Simulation summary

crystal & symmetry & case & functional & remark & result \\
\hline
ZnO & - & Sb migration by the interstitial mechanism, wurtzite, charge +3 & HSE06 & In r2SCAN a form with the displaced host atom further from the guest, or the host further rearranged, lies up to 0.3 eV below the lowest compact form; this method missed its lab check & hopping barrier within the (0 0 1) plane 0.99 eV \\
bixbyite yttrium oxide & - & H hopping between interstitial positions, q=-1 & r2SCAN & The lowest form's or the saddle's largest moves, in the smaller cell and then in HSE06, add up to over 0.8 Å, so HSE06's value is less sure & ΔE_m for 3D migration 1.62 eV \\
SiC & P63mc & Ag migration by the interstitial mechanism, 4H, charge +1 & r2SCAN & - & barrier to migration along the (0 0 1) plane 0.45 eV; upper limit on E_mig for 3D diffusion 1.34 eV \\
bixbyite indium oxide & - & K hopping between interstitial positions, q=+1 & RPA+ on r²SCAN's orbitals & this method missed its lab check & ΔE_m for three-dimensional migration 1.97 eV \\
ZnTe & - & O migration by the interstitial mechanism, zinc-blende, charge -2 & HSE06 & this method missed its lab check & ΔE_m for three-dimensional migration 1.87 eV \\
Y3Al5O12 & Ia-3d & S migration by the vacancy mechanism, garnet, on O's site, paired with a vacancy of O, charge 0 & r2SCAN & At the highest saddle the closed shell isn't the lowest electronic state & migration energy along [1 -1 -1] 3.53 eV; energy at the top of the highest solute-atom jump 2.97 eV; upper limit on E_mig for 3D diffusion 3.65 eV \\
zinc-blende boron nitride & - & Pt hopping between interstitial positions, q=0 & RPA+ on r²SCAN's orbitals & r2SCAN's own value at that k-point differs by 0.36 eV from that with the cell's usual sampling, so the defect's levels disperse or its state differs; this method missed its lab check & ΔE_m for three-dimensional migration 4.11 eV \\
monoclinic hafnium oxide & - & Hf-vacancy-assisted migration of Hf-site Ti, q=-4 & r2SCAN & - & migration energy along [0 0 1] 2.37 eV; energy at the top of the highest solute-atom jump 2.37 eV; E_m in the (1 0 0) plane (upper bound) 2.91 eV; upper limit on E_mig for 3D diffusion 3.90 eV \\
corundum alumina & - & He hopping between interstitial positions, q=0 & HSE06 & - & ΔE_m for 3D migration 2.31 eV \\
orthorhombic disilicon dinitride oxide & - & C hopping between interstitial positions, q=-2 & HSE06 & this method missed its lab check & migration energy along the [0 0 1] direction 2.35 eV \\
AlAs & F-43m & V migration by the interstitial mechanism, zinc-blende, charge +2, unpaired electrons: 3 & r2SCAN & - & ΔE_m for 3D migration 1.80 eV \\
SiGe & - & Au migration by the interstitial mechanism, ordered zinc-blende, charge +1 & r2SCAN & - & ΔE_m for three-dimensional migration 0.41 eV \\
HfZrO4 & - & F migration by the interstitial mechanism, ordered ferroelectric, charge -1 & HSE06 & this method missed its lab check & migration energy along the [0 0 1] direction 0.83 eV \\
gallium phosphide (GaP) & - & Al hopping between interstitial positions, q=+1 & RPA+ on r²SCAN's orbitals & - & ΔE_m for three-dimensional migration 1.33 eV \\
zircon-type hafnium silicate & - & In hopping between interstitial positions, q=+3 & HSE06 & - & migration energy along [0 0 1] 0.47 eV \\
SrTiO3 & - & Li migration by the interstitial mechanism, tetragonal, charge +1 & r2SCAN & this method missed its lab check & ΔE_m for three-dimensional migration 0.72 eV \\
InP & - & Pt migration by the interstitial mechanism, zinc-blende, charge +1, unpaired electrons: 1 & HSE06 & - & ΔE_m for three-dimensional migration 1.02 eV \\
LaCoTeO6 & P312 & La vacancy diffusion, ion charge: 3, path: the easiest & r²SCAN+U on a learned potential's paths & - & migration barrier 2.56 eV \\
β-silicon nitride & - & As hopping between interstitial positions, q=-1 & CCSD(T) embedded in RPA+ & this method missed its lab check & migration energy along the [0 0 1] direction 0.35 eV \\
zinc-blende ZnS & - & Sb hopping between interstitial positions, q=-1 & HSE06 & In r2SCAN a form with the displaced host atom further from the guest, or the host further rearranged, lies up to 0.2 eV below the lowest compact form & ΔE_m for 3D migration 0.44 eV \\
Si & - & Ge migration by the vacancy mechanism, diamond-cubic, on Si's site, paired with a vacancy of Si, charge 0 & RPA+ on r²SCAN's orbitals & r2SCAN's gap at that k-point is only 0.50 eV in one structure, and the RPA is unsure at small gaps; this method missed its lab check & ΔE_m for three-dimensional migration 0.57 eV \\
gallium arsenide (GaAs) & - & Ga-vacancy-assisted migration of Ga-site Be, q=-4 & CCSD(T) embedded in RPA+ & The guest and the vacancy have formal charges of one sign, so they may repel, and be kept together only by the definition; this method missed its lab check & ΔE_m for three-dimensional migration 2.04 eV \\
rutile titanium dioxide & - & Cu hopping between interstitial positions, q=+1 & r2SCAN & this method missed its lab check & migration energy along the [0 0 1] direction 0.07 eV \\
rutile tin dioxide & - & Br hopping between interstitial positions, q=-1 & r2SCAN & In r2SCAN a form with the displaced host atom further from the guest, or the host further rearranged, lies up to 0.5 eV below the lowest compact form & migration energy along [0 0 1] 0.11 eV; upper limit on E_mig for 3D diffusion 0.48 eV \\
α-quartz germanium dioxide & - & Na hopping between interstitial positions, q=+1 & RPA+ on HSE06's orbitals & 1 of the search's elastic bands or relaxations gave no result, which could hide a lower path; this method missed its lab check & migration energy along the [0 0 1] direction 0.09 eV \\
ordered crystalline IGZO & - & Ca hopping between interstitial positions, q=+2 & HSE06 & this method missed its lab check & migration energy along the [0 1 0] direction 1.44 eV \\
LaAlO3 & - & Cl migration by the interstitial mechanism, rhombohedral, charge +1 & r2SCAN & this method missed its lab check & ΔE_m for three-dimensional migration 1.70 eV \\
PrAu2Al2 & P4/nmm & Al migration by the vacancy mechanism, path: the easiest & r²SCAN on a learned potential's paths & - & migration barrier 1.84 eV \\
barium metaniobate (BaNb2O6) & Pbam & Ba hopping between interstitial positions, ion charge: 2, path: the easiest & r²SCAN on a learned potential's paths & - & migration barrier 2.59 eV \\
TiPt8 & I4/mmm & Pt vacancy diffusion, path: the easiest & r²SCAN on a learned potential's paths & - & migration barrier 1.53 eV \\
gallium nitride (GaN) & - & Ga-vacancy-assisted migration of Ga-site Mg, q=-4 & r2SCAN & The guest and the vacancy have formal charges of one sign, so they may repel, and be kept together only by the definition; this method missed its lab check & hopping barrier within the (0 0 1) plane 2.22 eV \\
ZnSe & - & Cl migration by the interstitial mechanism, zinc-blende, charge +1 & RPA+ on HSE06's orbitals & this method missed its lab check & ΔE_m for three-dimensional migration 0.64 eV \\